| Formula | Symmetry | System | Functional | Result |
|---|---|---|---|---|
| InBiV2O8 | I-4, #82 | - | HSE | conduction-band effective mass 1.32 m₀ |
| InAlSbAs | P3m1 | - | r²SCAN | m_h* (harmonic average over directions) 0.135 m₀; Voigt–Reuss–Hill shear modulus 29.86 GPa; E_Hill 76.15 GPa; c11 100.0 GPa; c12 39.14 GPa |
| PrBiSe3 | Cmcm | - | PET-OMat-S (machine-learned potential) | lowest zone-center optical phonon frequency (negative if imaginary) 31.61 1/cm |
| ScSb | P63/mmc | started as NiAs type | HSE | electronic DOS in a window of about ±0.2 eV centered on the Fermi energy 0.145 states/eV per atom; Voigt–Reuss–Hill shear modulus 43.77 GPa; E_Hill 109.0 GPa; total energy with respect to the NaCl-type structure -2.87 meV per atom; Poisson's ratio ν_H in the Hill approximation 0.245; longitudinal sound velocity v_l (polycrystalline) 4.917 km s⁻¹ |